Calculated properties

SiSe$_{2}$ in Ibam was studied in PBE+D3(BJ), where its ε$_{∞}$ (isotropic average) equals 5.617 and its directionally averaged long-wavelength refractive index equals 2.370.
Al$_{2}$PAs in R3m was studied in LDA, where its ε$_{∞}$ (isotropic average) equals 8.927 and its directionally averaged long-wavelength refractive index equals 2.988.
Measurements on ZrO2 (phase not stated) find an electronic permittivity of 4.8 (from refractive index squared). anatase-type ZrO$_{2}$ in I4$_{1}$/amd was studied in PBE, where its ε$_{∞}$ (isotropic average) equals 4.438.
WSeS in P$\bar{6}$m2 (2 + 2 superlattice) was studied in PBE+D3(BJ) (remark: doubtful), where its ε$_{∞}$ (isotropic average) equals 12.55 and its directionally averaged long-wavelength refractive index equals 3.542.
Within PBEsol, β-Mg$_{3}$As$_{2}$ in P$\bar{3}$m1 (remark: doubtful) is found to have an ε$_{∞}$ (isotropic average) of 11.11 and a directionally averaged long-wavelength refractive index of 3.333.
In the lab, HfTiO4 (orthorhombic, Pbcn) shows a refractive index of 2.2 (film, at 550 nm, annealed, XPS Hf:Ti 0.38:0.62). Within LDA, HfTiO$_{4}$ in I$\bar{4}$m2 (1 + 1 superlattice) is found to have an ε$_{∞}$ (isotropic average) of 5.438, a directionally averaged long-wavelength refractive index of 2.332 and an optical anisotropy Δn (n$_{e}$ − n$_{o}$) of -0.145.
MoWS2Te2 in P3m1 (1 + 1 superlattice) was studied in PBE+D3(BJ), where its ε$_{∞}$ (isotropic average) equals 15.65 and its directionally averaged long-wavelength refractive index equals 3.957.
marcasite-type FeSe$_{2}$ was studied in PBEsol (remark: doubtful), where its ε$_{∞}$ (isotropic average) equals 25.13 and its directionally averaged long-wavelength refractive index equals 5.013.